LiMoRuIn [F4̄3m] was studied in hybrid DFT (HSE06), where its calculated electronic band gap equals 0.00 eV.

MgSnN2 [Pbam] (wavelength: 470, thickness: 500, diameter: 20, bias: 1.2, gap: HSE06, bands: semilocal) was studied in a photodiode's simulation (drift-diffusion, with HSE06's gap and AMSET on r2SCAN's bands), where its photodiode 3 dB bandwidth equals 27.90 GHz, its quantum efficiency at a wavelength of 470 nm equals 97 %, its η × f_3dB equals 27.13 GHz and its saturation current density J_sat equals 5482.3 A/cm².

BaTb₂PdO₅ [Pnma] (temperature: 300) was studied in Boltzmann equation in r2SCAN, where its average κL (r2SCAN, 300 K) equals 1.73 W m⁻¹ K⁻¹, its mode-averaged phonon linewidth normalized by frequency at 300 K with the r2SCAN meta-GGA equals 3.4 % and its wave-like tunneling fraction of the lattice thermal conductivity at 300 K from the Boltzmann transport equation with r2SCAN equals 26.00 %.

Within DFT (r2SCAN), Ag₂Pd₃O₉ [Cmmm] is found to have a mean atomic volume of 12.2 A^3/atom.

Within DD-r2SCANH with spin-orbit coupling, MoBS₃ [P3̄m1] is found to have a calculated electronic band gap of 1.64 eV.

MgNiO2 [I41/amd] (temperature: 300, mass of: Mg, mass: 58.7) was studied in Boltzmann equation in r2SCAN+U, with Mg's mass set to 58.7 (remark: without scattering by spins), where its κph along b (300 K, Peierls–Boltzmann equation, r²SCAN+U, mass substitution on one element) equals 39.48 W m⁻¹ K⁻¹ and its c-axis lattice thermal conductivity at 300 K from the Boltzmann transport equation in r2SCAN+U with the atomic mass of one element modified equals 36.76 W m⁻¹ K⁻¹.

Within DFT (r2SCAN), ScNbN₂ [P6₃/mmc] is found to have a calculated minimum direct energy gap of 0.07 eV.

Within r2SCAN+rVV10, BaSn₃S₄ [R3] is found to have a mass per unit volume of 4.52 g/cm^3, an energy above the convex hull of competing phases of 33 meV per atom and a cohesive energy of 4.12 eV per atom.

Within DFT (r2SCAN), Y₅SeS₄ [I4/m] is found to have a mass per unit volume of 5.00 g/cm^3, an energy above the convex hull of competing phases of 15 meV per atom, a cohesive energy of 5.70 eV per atom and a DOS(EF) of 0.45 per eV per atom.

BeAl₂Se₄ [P4̄2m] was studied in DD-r2SCANH with spin-orbit coupling, where its Eg^dir − Eg (DD-r2SCANH) equals 0.00 eV.

(NF₃)(CF₄) [P2₁/c] was studied in HSE06+D3, where its ΔEf equals -1.34 eV per atom.

Y₃AlSi₅ [I4₁md] (spin-orbit: if heavy) was studied in r2SCAN with the coupling to phonons, where its r2SCAN electronic specific heat coefficient γ, including any spin-orbit correction equals 18.14 mJ/(mol K²).